Calculated properties

crystal	symmetry	theory	result
Ho7Co4InGe12	P4/m	r²SCAN	nearest-neighbour Co–Ge distance 2.30 Å; nearest-neighbour Ho–Ge distance 2.91 Å; nearest-neighbour In–Ge distance 2.96 Å
LaMg2Ir2	I4/mmm	r²SCAN	d_NN(Ir–Ir) 2.48 Å; nearest-neighbour Mg–Ir distance 2.70 Å; nearest-neighbour La–Ir distance 3.22 Å
ScMgCuTe3	P2_1/m, no. 11	r2SCAN+rVV10	d_NN(Cu–Cu) 2.61 Å; nearest-neighbour Cu–Te distance 2.61 Å; nearest-neighbour Sc–Te distance 2.88 Å; nearest-neighbour Mg–Te distance 2.99 Å
Li10B14O25Br2	F23, no. 196	r²SCAN	nearest-neighbour B–O distance 1.37 Å; nearest-neighbour Li–O distance 1.96 Å; nearest-neighbour Li–Br distance 2.50 Å
NbZr2ScO	P4/mmm, no. 123	r²SCAN	nearest-neighbour Sc–O distance 2.13 Å; nearest-neighbour Zr–O distance 2.28 Å; nearest-neighbour Zr–Nb distance 3.12 Å
AuCu2Zr3	P4mm, no. 99	r²SCAN	nearest-neighbour Cu–Au distance 2.74 Å; nearest-neighbour Zr–Cu distance 2.82 Å; nearest-neighbour Zr–Au distance 2.86 Å
InYCsSe3	P2_1/m, no. 11	r2SCAN+rVV10	nearest-neighbour In–Se distance 2.62 Å; nearest-neighbour Y–Se distance 2.80 Å; nearest-neighbour Cs–Se distance 3.54 Å
SnYO2N	P6_3cm, no. 185	r²SCAN	nearest-neighbour Sn–O distance 2.08 Å; nearest-neighbour Sn–N distance 2.09 Å; nearest-neighbour Y–O distance 2.27 Å
KNpVCl6	P-31c	r2SCAN+U	nearest-neighbour V–Cl distance 2.52 Å; nearest-neighbour Np–Cl distance 2.76 Å; nearest-neighbour K–Cl distance 3.14 Å
Fr6At2Br3	C2/m	r2SCAN+rVV10	nearest-neighbour Fr–Br distance 3.69 Å; nearest-neighbour Fr–At distance 3.95 Å
CuLa3O2Se3	Pnma, no. 62	r²SCAN	nearest-neighbour La–O distance 2.32 Å; nearest-neighbour Cu–Se distance 2.41 Å
Ga4CuPd3Ca2	P-4m2, no. 115	r²SCAN	nearest-neighbour Cu–Ga distance 2.47 Å; nearest-neighbour Pd–Ga distance 2.47 Å; nearest-neighbour Ca–Pd distance 3.25 Å
C22H13BrO3	P-1, no. 2	r2SCAN+rVV10	nearest-neighbour C–H distance 1.08 Å; nearest-neighbour C–O distance 1.22 Å; d_NN(C–C) 1.35 Å; nearest-neighbour C–Br distance 1.89 Å
Mo2CaO4	Pnma, no. 62	r2SCAN+U	nearest-neighbour Mo–O distance 2.08 Å; nearest-neighbour Ca–O distance 2.39 Å
Fe5Cr4	I4/mmm, no. 139	r²SCAN	d_NN(Cr–Cr) 2.40 Å; d_NN(Fe–Fe) 2.46 Å
CeAlGeO	P4/nmm	r²SCAN	nearest-neighbour Ce–O distance 2.36 Å; nearest-neighbour Al–Ge distance 2.57 Å